Calculations on the hexagonal BN(0001)/HfN(100) interface with r²SCAN+rVV10 (remark: this method missed its lab check) yield an ion-clamped dielectric constant of the film perpendicular to its plane of 2.73.

With r²SCAN+rVV10, we obtain for the ZrSiSe(001)/ThP(100) interface an interfacial work of separation of 1.03 J m-2, a shortest interatomic distance across the interface of 3.00 Å and a contact potential across the interface of 2.06 eV.

With r²SCAN+rVV10 with HSE06 band edges, we obtain for La2O2S(0001) on top of Si2N2O(110) an E_v(La2O2S) - E_v(Si2N2O) of 0.15 eV and an E_c(La2O2S) - E_c(Si2N2O) of -2.41 eV.

With r²SCAN with HSE06 band edges, we obtain for the ScCu2Ga/Si(111) interface (remark: this method failed its lab check) an electron barrier height of 0.24 eV and a hole barrier height of 0.88 eV.

Calculations on the Pt/AlGaN2(10-10) interface with r²SCAN with HSE06 band edges (remark: this method failed its lab check) yield an electron barrier height of 2.28 eV and a hole barrier height of 1.91 eV.

With r2SCAN meta-GGA, we obtain for the ErH2/4H-SiC(0001) interface a specific interfacial energy of 1.62 J m-2.

Calculations on Ca0.5Pb0.5SnO3/Ba0.5Pb0.5TiO3, coherently strained to (001)-oriented SrTiO3 with a dielectric-dependent hybrid + spin-orbit coupling (remark: this method failed a lab check: barrier for electrons) yield an E_c(Ba0.5Pb0.5TiO3) - E_c(Ca0.5Pb0.5SnO3) of -0.868 eV.

Calculations on the Sr5Si3/O-terminated diamond(001) interface with r2SCAN meta-GGA yield a specific interfacial energy of -4.31 J m-2.

Calculations on AlInN2(100) [wurtzite (11-20)] on top of SrBi2Ta2O9(100) with r²SCAN+rVV10 with HSE06 band edges yield an E_v(AlInN2) - E_v(SrBi2Ta2O9) of 0.95 eV and an E_c(AlInN2) - E_c(SrBi2Ta2O9) of -0.27 eV.

With r²SCAN+rVV10, we obtain for the CdO(100)/SnSe2(0001) interface an interfacial work of separation of 0.49 J m-2, a shortest interatomic distance across the interface of 2.96 Å and an interface dipole of -0.48 eV.

Calculations on a Sn(100)/Y2SiO5(001) stack with r²SCAN+rVV10 with HSE06 band edges yield an electron barrier height of 3.26 eV.

With dielectric-dependent PBE0, we obtain for the Si3Ge–a-Al0.8Si0.2O1.6 interface (remark: a learned potential made the glass; this method failed its lab check) a theoretical forbidden gap width of the dielectric of 7.533 eV.

With r²SCAN+rVV10, we obtain for the BaSiO3(001)/AlInP2(001) [zincblende (100)] interface an interfacial work of separation of 0.86 J m-2, a shortest interatomic distance across the interface of 2.15 Å and an interface dipole of -1.87 eV.

Calculations on the Ni2B(101)/PtSn2(111) interface with r²SCAN+rVV10 yield an interfacial work of separation of 2.52 J m-2, a shortest interatomic distance across the interface of 2.39 Å and a contact potential across the interface of 0.68 eV.

Calculations on Fm-3m BaF2(111) on Fm-3m Ni(111) with r²SCAN+rVV10 (remark: an idealized interface; this method failed its lab check) yield a reciprocal of the frozen-ion interface capacitance per unit area of -1.5 m²/F and a ΔEOT in the optical (ion-clamped) limit of -0.5 Å.

Calculations on single-layer SnSe2 contacted by Pt3Sn(111) with r²SCAN+rVV10 yield an unrelaxed separation energy per unit area of 1.464 J m-2, a vertical separation d_z at the interface of 2.392 Å, a contact work function of 5.282 eV and a ΔE_vac on adding the sheet of -0.251 eV.

With HSE06 hybrid DFT, we obtain for Br_i at the Si0.5Ge0.5/Ge(001) heterointerface (1.55×10¹⁴ cm⁻²) (remark: the alloy is an ordered stand-in) an interstitial site energy in the bulk-like region of Ge, referenced to the main interfacial site of 0.10 eV, a ΔE (main interface site → interfacial interstitial site) of 0.00 eV and an energy of an interstitial in bulk Si0.5Ge0.5 relative to the main interface site of 0.06 eV.

Calculations on a Ru(0001)/MoN(0001) stack with r²SCAN+rVV10 yield an interfacial work of separation of 3.97 J m-2, a work of adhesion (limited to the metal's work of cohesion) of 3.97 J m-2, a contact angle θ of 77 deg and a film–substrate separation of 1.27 Å.

With r²SCAN+rVV10, we obtain for single-layer WSSe (Se side down) contacted by Ru(11-20) an unrelaxed separation energy per unit area of 1.436 J m-2, a vertical separation d_z at the interface of 2.306 Å, a contact work function of 4.434 eV and a ΔE_vac on adding the sheet of 0.570 eV.

Calculations on the Ni3Si(100)/Cu2WS4(001) interface with r²SCAN+rVV10 yield a shortest interatomic distance across the interface of 2.09 Å and an interface dipole of 0.12 eV.

With r²SCAN+rVV10, we obtain for the Ti3Al(10-10)/ZrSiO4(110) interface a shortest interatomic distance across the interface of 1.98 Å and an interface dipole of 0.09 eV.

Calculations on Ta3N5(110) on top of hexagonal GaN(11-20) with r²SCAN+rVV10 with HSE06 band edges yield an E_v(Ta3N5) - E_v(GaN) of -0.14 eV and an E_c(Ta3N5) - E_c(GaN) of -1.10 eV.

Calculations on Ni-site Mo at the interface of NiSi0.5Ge0.5(010) with Si0.5Ge0.5(001) (1.62×10¹⁴ cm⁻²) with HSE06 hybrid DFT (remark: an idealized interface; the same calculation in r2SCAN failed its lab check) yield a solute energy relative to the main interface site (substituted for Ni, second atomic layer on the NiSi0.5Ge0.5 side) of 0.00 eV and an energy difference ΔE (Ni site in the bulk-like region of NiSi0.5Ge0.5 minus main interfacial site) of 0.30 eV.

With r²SCAN+rVV10 with HSE06 band edges, we obtain for I-4 ZnAl2Se4(001) on I-42m Cu2CdGeSe4(001) an E_v(ZnAl2Se4) - E_v(Cu2CdGeSe4) of -0.78 eV and an E_c(ZnAl2Se4) - E_c(Cu2CdGeSe4) of 1.63 eV.